First-principles data

Formula & Space group & Case & Functional & Remark & Result \\
\hline
the gas-phase dissociative ionization e⁻ + SnCp2 → SnCp⁺ + Cp + 2 e⁻ & - & - & r²SCAN-D4//ωB97X-D3(BJ) & not checked against measurements & thermochemical threshold energy at 0 K 7.82 eV \\
adsorbed CH3Cl on Si-terminated Mo3Si(110) & - & - & detailed balance with unit sticking on rev-vdW-DF2 & this method missed its lab check on binding energies & log10 of the desorption rate constant in s⁻¹ (200 °C) 10.3; log10 of the desorption rate constant in s⁻¹ (300 °C) 11.1; log10 of the desorption rate constant in s⁻¹ (400 °C) 11.6 \\
non-crystalline Ta2O5 & - & reaction Ta-O + H2 → Ta-H + H-O of one molecule with one Ta-O bond, attack on Ta bonded to 6 O, cleaving one typical 2.05 Å bond to O that links 3 Ta, at 108° and 124° to that bond & rev-vdW-DF2 on r²SCAN+rVV10 geometries & not checked against measurements; a learned potential made the glass; the search is unsure in glasses with a metal & energy of the molecule beside the bond before it reacts (relative to the free gas and the empty glass) 0.60 eV \\
adsorbed WF6 on a bare α-MoO3 (010) surface & - & non-dissociative adsorption, θ = 0.77 nm⁻² & HSE06-D3//r²SCAN+rVV10 & not checked against measurements & adsorption energy (negative if bound) -0.37 eV \\
wz-AlN:Mg,Si with 8.33% Mg and 8.33% Si as percentages of all cation sites & - & single-domain (0001) epitaxial film, -1% biaxial strain, alloy modeled by one Al40Mg4Si4N48 SQS & r²SCAN+rVV10 & - & clamped-ion piezoelectric constant e33 -0.46 C/m²; internal-strain part of the piezoelectric constant e33 1.77 C/m²; clamped-ion elastic constant C33 491 GPa \\
rutile GeO2 & P42/mnm, #136 & point defect N_O, charge +2, spin 1/2, about C1 symmetry, nucleus: Ge with 5 O at 1.76 to 2.18 Å and 1 N at 1.86 Å, 1.86 Å from the atom with the most spin & DD-PBE0 on HSE06 geometries & this charge is never the stable one; the sign means little, as η is near 1 & quadrupole coupling eQVzz/h of ⁷³Ge 32.0 MHz \\
amorphous oxide with a metal composition of In:Ga:Zn = 1:3:6 & - & Ga atom (neighbours O at 1.80, 1.83, 1.88 and 1.90 Å; nearest metal Zn at 3.11 Å; 4.53 Å from the defect) at an O vacancy (charge +1; the missing O was bonded to 1 Ga and 3 Zn; nearest metals Zn at 1.7 Å, Zn at 2.0 Å, Zn at 2.6 Å, Ga at 2.7 Å and Ga at 3.4 Å) & HSE06 on r²SCAN geometries & a learned potential made the glass; this form is never the stable one in HSE06 & net s spin on the atom (in its PAW sphere) 0.002 electrons; net p spin on the atom (in its PAW sphere) 0.003 electrons; net d spin on the atom (in its PAW sphere) 0.001 electrons \\
amorphous In-Ga oxide (In:Ga = 3:1) & - & O atom (bonded to 3 In at 2.02 to 2.18 Å), defect-free, quenched sample 1 & LAK on r²SCAN geometries & such values missed their lab check; a learned potential made the glass & quadrupole coupling C_Q of ¹⁷O 4.16 MHz \\
monoclinic (P21/c) Hf0.5Zr0.5O2 with Ce on 6.25% of the cation sites & - & clamped to the polar phase's (111) plane at +1% biaxial strain, in its own lowest orientation, one quasi-random Hf15Zr15Ce2O64 cell & r²SCAN+rVV10 & - & mean Bader charge of Ce 2.40 e; mean Bader charge of Hf 2.72 e; mean Bader charge of Zr 2.68 e; mean Bader charge of O -1.34 e \\
tetragonal P42/nmc ZrO2 with Si substituting 3.12% of the cations & - & unstressed, disorder represented by a single Zr31SiO64 quasirandom cell & HSE06 on r²SCAN+rVV10 geometries & not checked against measurements & theoretical band gap (counting any defect levels) 5.71 eV \\
amorphous oxide with a metal composition of In:Ga:Zn = 1:1:4 & - & Zn atom (bonded to 3 O; 3.88 Å from the defect) at an O vacancy holding two H (charge 0; as two H on metals; the missing O was bonded to 1 In and 3 Zn; nearest metals Zn at 1.9 Å, Zn at 2.1 Å, Zn at 2.3 Å, In at 2.6 Å and Zn at 3.1 Å) & HSE06 on r²SCAN geometries & such values missed their lab check; a learned potential made the glass & quadrupole coupling C_Q of ⁶⁷Zn 45.2 MHz \\
junction formed by inserting 4 atomic layers of (110)-oriented bcc niobium between two (110) faces of bcc molybdenum & - & lowest layer listed first, strain within 3.1%, close-packed rows parallel & r²SCAN + Landauer transport & this method missed its lab check on sharp joins of pure metals; an idealized interface & specific resistance 0.926 fΩ m²; mean electron reflection probability 51.1 %; Landauer conductance per area 0.5516 ×10¹⁵ S/m² \\
rutile TiO2 with 4 interstitial H and 1 Ti vacancy in 8 formula units & - & minimum-energy configuration among those examined, no residual stress, sp. gr. P1, rutile parent-cell axes (a ≤ b) & LDA & the same calculation in r2SCAN+rVV10 missed its lab check; undoped rutile TiO2 comes out much too soft & soft-mode frequency along a 86 cm-1; soft-mode frequency along b 86 cm-1; soft-mode frequency along c 160 cm-1; soft-mode share of the ionic permittivity along a 0.24; soft-mode share of the ionic permittivity along b 0.37; soft-mode share of the ionic permittivity along c 0.19 \\
Si(100)-(2×1), with one H on each dimer atom & - & Si3H8 adsorbed, 1.18 nm² cell & r²SCAN+rVV10 & - & change in the cell's dipole moment on adsorption (positive if its positive end points outward) -0.03 e Å; zero-point correction to the adsorption energy 0.03 eV; harmonic entropy of adsorption (250 °C, 1 bar) -168 J/(mol K) \\
clean Cu(111) & - & reaction Ru(EtCp)2 → C14H17Ru* + H* (by C-H scission; Ru(EtCp)2 = bis(ethylcyclopentadienyl)ruthenium) at a full inhibitor layer of 1-octanethiol (bound by OctSH → C8H17S* + ½ H2; 6.1 per nm²), 1.48 nm² of surface per supercell & r²SCAN+rVV10 & not checked against measurements; a structure isn't fully relaxed; a surface atom is drawn up, over an unknown barrier; from a constrained structure, not a true saddle & transition-state energy (relative to the separated reactants) 9.06 eV; activation barrier (from the adsorbed state) 9.51 eV; shift of the transition-state energy by the inhibitor (inhibited less uninhibited surface, each at its best site) 9.11 eV \\
wurtzite ZnO & - & H_i–Cu_Zn, charge +1, spin 1/2, about Cs symmetry, nucleus: Zn with 4 O at 1.96 to 1.98 Å, 3.37 Å from the atom with the most spin, mean of 2 alike & HSE06 & the isotropic part lacks core polarization & isotropic ⁶⁷Zn hyperfine coupling a -1.68 MHz; axial ⁶⁷Zn hyperfine coupling b (A∥ = a + 2b) 0.23 MHz \\